## Ce-doped α-Ga2O3 (space group R-3c), 1.56% Ce on the Ga sublattice, 6.5×10²⁰ cm⁻³, periodically repeated neutral dopants, lattice constants fixed at the undoped r2SCAN values, no SOC
DFT-r2SCAN results
remark: the same calculation in HSE06 missed its lab check; dopant states pin the Fermi level, so the carrier count is an estimate
calculated dopant-induced band-gap change ΔE_g between host-derived band edges: 0.083 eV